Within r2SCAN+rVV10//rev-vdW-DF2, the reaction Ru(C6H6)(chd)* → Ru(chd)* + C6H6* on Ru(0001) precovered with 10.1 H per nm² (1.59 nm² cell, chd: 1,3-cyclohexadiene) (remark: the same calculation in rev-vdW-DF2 missed its lab check on clean surfaces' barriers; the search may have missed a lower arrangement of the layer; the path may rise further; only an estimate, as no saddle converged) is found to have an activation barrier from the adsorbed reactant of 0.82 eV.
Within GGA-PBEsol, L21 Ni<sub>2</sub>ZnGe (remark: not checked against measurements) is found to have a squared Drude plasma energy of 46.0 eV².
Within HISS, Na at an interstitial site in alpha-quartz SiO<sub>2</sub> (P3<sub>2</sub>21, no. 154) (net spin 1 μB at charge 0 and 0 μB at charge -1, in a metastable form at charge -1) (remark: one charge is never the lowest (negative U); one vibration describes it poorly; such barriers missed their lab check, and real ones can be far lower) is found to have a classical capture barrier from the configuration-coordinate curves (electron capture at charge 0) of 0.15 eV, a Marcus capture barrier (electron capture at charge 0) of 0.17 eV and a Marcus capture barrier (hole capture at charge -1) of 1.72 eV.
An In atom (bonded to 5 O; 3.37 Å from the defect) at interstitial H (charge -1; as H on metal; nearest metals In at 1.8 Å, Zn at 2.2 Å, Zn at 2.5 Å, Zn at 3.2 Å and In at 3.3 Å) in amorphous multicomponent oxide with In, Ga and Zn cations in a mole ratio of 5:1:6 was studied in LAK on r2SCAN geometries (remark: such values missed their lab check, which had only other elements; a learned potential made the glass; usually not the lowest form at this charge), where its quadrupole coupling C_Q of ¹¹⁵In equals 212 MHz.
Mo-site Ag in amorphous MoN (mean over sites) was studied in r²SCAN (remark: not checked against measurements; a learned potential made the glass; some hops end in hardly any well; some hops differ from the host atom's; only 1 site gave a value; sites were chosen for an easy hop of the host's atom), where its activation energy of the vacancy hop relative to Mo's own (barrier difference less binding) equals -2.52 eV.
Within rev-vdW-DF2, SiHI on MnP-type RhSi(011), Si-terminated, in the b < a < c axis setting (remark: this method missed its lab check) is found to have a formation energy (against SiH4(g), HI(g) and H2(g)) of -2.10 eV.
Within HSE06 on r2SCAN+rVV10 geometries, Sc_Hf at the 180° domain wall on (010) in polar orthorhombic HfO<sub>2</sub> (space group Pca2_1) (with the tetragonal pattern reversed and the polar layers in register, which is locally Pbca, charge -1, defect at (0, 0, 0) of the non-polar parent's cell, one defect per 53 Å² of wall, wall moving with oxygen crossing the cation plane) (remark: not checked against measurements; uncorrected for its images' field, which can attract the wall) is found to have a barrier for the wall to step through the defect (easier direction) of 1.017 eV, a barrier for the wall to step through the defect (harder direction) of 1.018 eV, a highest overall climb for the wall to pass the defect (easier direction) of 1.017 eV and a highest overall climb for the wall to pass the defect (harder direction) of 1.018 eV.
Within rev-vdW-DF2//r2SCAN+rVV10, the reaction Hf* + 4 F* + 3 HCl(g) → Hf vacancy + HfFCl3(g) + 3 HF(g) at a top Hf atom (originally bonded to 6 F) on HfF<sub>4</sub>(100) slab (1.52 nm² cell) (remark: r2SCAN+rVV10 missed its lab check on which materials etch) is found to have an overall reaction energy per atom removed of 3.32 eV.
An O atom (bonded to 3 In and 1 Zn at 1.97 to 2.23 Å) in amorphous multicomponent oxide with In, Ga and Zn cations in a mole ratio of 3:1:2 (defect-free, quenched sample 4) was studied in HSE06 on r2SCAN geometries (remark: such values missed their lab check; a learned potential made the glass), where its quadrupole coupling C_Q of ¹⁷O equals 1.43 MHz.
A neutral Te atom on Si's site in Si(001)-(2×1):H (2.36 nm² cell) was studied in r2SCAN+rVV10, where its mean length of the Te atom's bonds to the host (in the top atomic layer) equals 2.70 Å, its mean length of the Te atom's bonds to the host (in the second atomic layer) equals 2.71 Å, its mean length of the Te atom's bonds to the host (in the third atomic layer (between the dimer rows)) equals 2.71 Å, its mean length of the Te atom's bonds to the host (in the fourth atomic layer (between the dimer rows)) equals 2.72 Å, its mean length of the Te atom's bonds to the host (in the fourth atomic layer (under a dimer row)) equals 2.65 Å and its mean length of the Te atom's bonds to the host (in the sixth atomic layer) equals 2.68 Å.
water-induced Ge–Si bond scission in aqueous Ge(SiH<sub>3</sub>)<sub>3</sub>-SiH<sub>3</sub> (a molecular model of SiGe) (3 further explicit waters, in pure water, direct path with no adduct) was studied in ωB97M-V/SMD//B3LYP-D4 (remark: this method missed its lab check), where its electronic energy of the reactant complex relative to the separated reactants equals -19.7 kJ/mol, its electronic energy of the transition state relative to the separated reactants (Ge-O forms, Ge-Si breaks and H transfer) equals 173.2 kJ/mol and its electronic energy of the product complex relative to the separated reactants equals 7.2 kJ/mol.
Within ωB97M-V/SMD//B3LYP-D4, the breaking of the silicon-silicon bond in SiH(SiH<sub>3</sub>)<sub>2</sub>-SiH<sub>3</sub> (a molecular model of silicon) by the F⁻ ion in water (3 further explicit waters, etchant at 1 mol/L, direct path with no adduct) (remark: this method missed its lab check) is found to have a Gibbs energy of the reactant complex relative to the separated reactants (25 °C) of 28.9 kJ/mol, a Gibbs energy of the first transition state relative to the separated reactants (Si-F forms, Si-O forms and Si-Si breaks, 25 °C) of 115.1 kJ/mol, a Gibbs energy of the intermediate relative to the separated reactants (with the bond broken and a new group on the center, 25 °C) of 106.4 kJ/mol, a Gibbs energy of the second transition state relative to the separated reactants (H transfer, 25 °C) of 109.8 kJ/mol and a Gibbs energy of the product complex relative to the separated reactants (25 °C) of -15.6 kJ/mol.
Within rev-vdW-DF2, Mo in place of one Si atom 4.1 Å below the Si-terminated NbSi2(10-12) surface (remark: this method missed its lab check on pure metals) is found to have a substitution energy (Mo taken from solid Mo, Si returned to solid Si) of 2.21 eV.
gaseous WCl4Br (name: bromotetrachlorotungsten) was studied in ωB97M-V//ωB97X-D3(BJ) (remark: not checked against measurements; far from the other functionals), where its vertical ionization energy equals 8.89 eV.
Within one-shot HSE06 on r2SCAN+rVV10 orbitals and geometries, a free-standing ZrO<sub>2</sub> slab (parent phase: monoclinic P21/c, orientation: (-111), cation layers: 5) (with 1 × (O replaced by 2 Cl) on each face per 44 Å² cell) (remark: not checked against measurements; the k-mesh can miss a band edge) is found to have an ionisation energy (mean of both faces) of 8.28 eV, an electron affinity (mean of both faces) of 3.42 eV and a computed band gap (counting any surface states) of 4.86 eV.
Within r2SCAN+rVV10, Mg-doped rutile TiO<sub>2</sub> with 1 Mg replacing Ti and 1 O vacancy per 12 formula units (lowest arrangement found, stress-free, space group Pm, the ideal rutile cell's axes a ≤ b) (remark: not checked against measurements; the cell is polar, so this may be a frozen ferroelectric's response; undoped rutile TiO2 comes out much too soft; includes local shifts around the defects) is found to have an ionic polarization from formal charges of 10.7 μC/cm².
Within rev-vdW-DF2, a single Ta_Al defect 5.8 Å beneath the Al-terminated RuAl(100) surface is found to have a height of Ta above the clean surface's top atoms of -5.77 Å, a displacement of Ta from the lattice site of 0.03 Å, a distance from Ta to the nearest Ru of 2.63 Å, a distance from Ta to the nearest Al of 3.00 Å, a Bader charge of Ta of 1.25 e and a largest displacement of a host atom of 0.07 Å.
The reaction Ga(OCH3)3* → Ga vacancy + Ga(OCH3)3(g) at a top Ga atom (originally bonded to 3 F and 2 O) on fluorinated β-Ga2O3(010), with 11.6 F per nm² (1.37 nm² cell) was studied in RPBE//r2SCAN+rVV10 (remark: not checked against measurements; a state may be metastable; the surface is metastable, as it has a lower form), where its desorption energy of the etch product equals 2.24 eV.
Within LAK on r2SCAN geometries, rhombohedral InGaZnO<sub>4</sub> (R3m) with Ta substituting for 25% of the Ga (3.1×10²¹ dopants per cm³) (crystal with Ga and Zn in separate layers, periodic array of neutral dopants, at the undoped r2SCAN lattice, no spin-orbit coupling) (remark: not checked against measurements; dopant states pin the Fermi level, so the carrier count is an estimate) is found to have a mean energy of the second-lowest minority-spin Ta d level in the conduction band (above the valence band edge) of 5.37 eV, a bottom of the second-lowest minority-spin Ta d level in the conduction band (above the valence band edge) of 4.97 eV, a top of the second-lowest minority-spin Ta d level in the conduction band (above the valence band edge) of 5.75 eV, a filling of the second-lowest minority-spin Ta d level in the conduction band of 0.0 % and a share on Ta of the second-lowest minority-spin Ta d level in the conduction band of 60 %.
Cr incorporated on the Al sublattice in sapphire (Al<sub>2</sub>O<sub>3</sub>) (charge 0, spin 3/2, about C3 symmetry) was studied in PBEsol on HSE06 geometries, where its net spin on all the Al atoms equals 0.04 electrons, its net spin on all the Cr atoms equals 2.74 electrons and its net spin on all the O atoms equals 0.22 electrons.
Within transition-state theory on CCSD(T)//PBE0-D3(BJ), the gas-phase reaction Pb(OEt)4 → PbH(OEt)3 + MeCHO (remark: not checked against measurements) is found to have a log10 of the high-pressure rate constant in s⁻¹ (200 °C) of -7.6, a log10 of the high-pressure rate constant in s⁻¹ (300 °C) of -4.0 and a log10 of the high-pressure rate constant in s⁻¹ (400 °C) of -1.4.
A surface Mo atom (bonded to 2 O and 10 Mo, and to F of the adsorbate; 1.1 Å below the adsorbate-free surface's top heavy atom; one of 2 alike) beside reacted XeF2 (split into Xe (with no bond to the surface) and 2 × F (on Mo)) on Mo(110) slab with a p(2×1) array of O adatoms in threefold-coordinated hollows (½ monolayer) (coverage 0.89 per nm²) was studied in r2SCAN on r2SCAN+rVV10 geometries (remark: other products may be lower), where its Bader charge of Mo (ground state) equals 0.77 e and its Bader charge of Mo (with the core hole, counting its charge) equals 0.31 e.
Within optB88-vdW//rev-vdW-DF2, the reaction CH3CH(O)CH2N(CH2)CH2* → CH3CH(O)CH2NCH2* + CH2* on Ni-terminated δ-Ni2Si(100) (axes b < a < c) (remark: not checked against measurements) is found to have a reaction energy (each species adsorbed separately) of 0.17 eV.
Within ωB97M-V without VV10//ωB97X-D3(BJ), gaseous IrCp(CO)2 (name: dicarbonyl(cyclopentadienyl)iridium) (remark: not checked against measurements) is found to have a mean static electronic polarizability of 17.3 Å³.